First-principles data

## chromic fluoride (CrF3) [R-3c], (11-20) slab
r2SCAN+U results
surface energy: 1.16 J/m^2

## TmFeAl (011) surface [Amm2]
r2SCAN results
surface energy: 1.45 J/m^2